{"compound": "RhAl(110)/SiO2(0001) coincidence interface (α-quartz, O-terminated), Cu on Rh site", "system": "substituting on the most compressed Rh site, one solute atom per 1.25 nm², matched at 10:6 surface cells, rotated by 0°, SiO2 strained by 0.9% and -1.1%", "method": "r2SCAN", "remark": "not checked against measurements; an idealized interface, with no sites tried inside the SiO2; the partner has distorted", "energy of the segregated solute minus that of the solute on a substitutional site in bulk RhAl [eV]": -0.53}
{"compound": "Ge substituting for Rh at the Σ3 (112)[1-10] symmetric tilt grain boundary in CsCl-type RhAl", "system": "substituting on the most compressed Rh site, one solute atom per 0.87 nm²", "method": "r2SCAN", "remark": "not checked against measurements", "energy of the segregated solute minus that of the solute on a substitutional site in bulk RhAl [eV]": -0.26}